| Formula | Symmetry | Case | Theory | Remark | Longitudinal sound velocity v_l (polycrystalline) [km s⁻¹] | Transverse elastic wave velocity in the polycrystal [km s⁻¹] | Elastic Debye temperature θ_D [K] | experiment |
|---|---|---|---|---|---|---|---|---|
| Cs2IBr | #225 | - | SevenNet-l3i5 (machine-learned potential) | - | 1.866 | 0.881 | 82.07 | - |
| Na2RbBiI6 | Fm-3m | - | SevenNet-0 (machine-learned potential) | - | 2.961 | 1.423 | 126.8 | - |
| Ca3PbSe | #221 | at 1 GPa | RPBE+D3 | doubtful: differences from other cells or methods may come from unequal k-meshes, smearings or other settings | 4.043 | 2.397 | 246.9 | - |
| cubic sodium tetraselenoantimonate | #217 | - | PET-OMAD-S (machine-learned potential) | - | 2.699 | 1.295 | 147.5 | - |
| zinc-blende germanium carbide | #216 | - | GFN1-xTB (tight binding) | - | 7.323 | 4.379 | 622.9 | - |
| Ni7Au | #225 | - | MACE-MPA-0 (machine-learned potential) | - | 5.335 | 2.812 | 410.9 | - |
| NbNi3 | #221 | - | MACE-MPA-0 (machine-learned potential) | - | 5.812 | 2.908 | 417.2 | - |
| L12 PdNi3 | Pm-3m | - | PET-OMat-S (machine-learned potential) | - | 5.488 | 2.860 | 416.2 | - |
| Be4SeS3 | #215 | - | PET-OMat-S (machine-learned potential) | - | 7.690 | 4.637 | 616.4 | - |
| GdAg3B | Pm-3m | - | MACE-MPA-0 (machine-learned potential) | - | 3.519 | 1.645 | 206.8 | - |
| TiCoMoAl | #216 | - | PET-OMat-S (machine-learned potential) | - | 5.505 | 2.307 | 319.8 | - |
| rock-salt tin(II) selenide | #225 | - | LDA | - | 4.111 | 2.385 | 267.3 | SnSe (Pnma): longitudinal speed of sound = 2730 m/s (ultrasonic pulse echo), transverse speed of sound = 1250 m/s (ultrasonic pulse echo); SnSe (orthorhombic, Pnma): Debye temperature = 210 K (80 K) |
| Mg7Mn | #225 | on the lattice of Mg7Ti | MACE-MPA-0 (machine-learned potential) | - | 5.468 | 2.935 | 348.6 | - |
| K2TaPO6 | #225 | - | PET-OMAD-S (machine-learned potential) | - | 8.269 | 5.019 | 754.6 | - |
| B2 nickel monoaluminide | - | - | EAM (force field) | - | 4.972 | 2.134 | 302.8 | - |
| Hf3SiO8 | #215 | - | MACE-MPA-0+D3(BJ) (machine-learned potential) | - | 6.366 | 3.209 | 490.4 | - |
| NiCo2Te4 | #227 | - | PET-OMat-S (machine-learned potential) | - | 4.073 | 2.011 | 242.8 | - |
| face-centered cubic magnesium metal | - | - | EAM (force field) | - | 5.571 | 2.908 | 339.9 | Mg (P63/mmc): transverse speed of sound = 3050 m/s (mean value); Mg (hcp, P63/mmc): longitudinal speed of sound = 5700 m/s, or 5.7 km/s (293 K), Debye temperature = 400 K |
| half-Heusler LiMgBi | - | - | PET-OMat-S (machine-learned potential) | - | 3.250 | 1.839 | 203.8 | - |
| rock-salt zirconium mononitride | #225 | at 10 GPa | CHGNet 0.3.0 (machine-learned potential) | - | 6.610 | 2.569 | 381.4 | ZrN (Fm-3m) at ambient pressure: Debye temperature = 515 K (calorimetric) |
| zinc-blende cadmium(II) sulfide | #216 | - | MACE-MPA-0+D3(BJ) (machine-learned potential) | - | 3.924 | 1.600 | 183.6 | CdS (P63mc): longitudinal speed of sound = 4.5 km/s (single crystal, 300 K, piezoelectrically active mode), transverse speed of sound = 1.76 km/s; CdS (hexagonal, P63mc): Debye temperature = 215 K |
| CsRbHfCl6 | F-43m | - | SevenNet-l3i5 (machine-learned potential) | - | 2.088 | 1.063 | 110.4 | - |
| aluminium (Al) | - | - | SevenNet-l3i5 (machine-learned potential) | - | 6.040 | 2.538 | 335.9 | longitudinal speed of sound = 6320 m/s (acoustic wave velocities), transverse speed of sound = 3.1 km/s (torsion wave in bar), Debye temperature = 398 K (representative value) |
| WMo | #65 | - | PBE | - | 5.620 | 3.016 | 398.0 | - |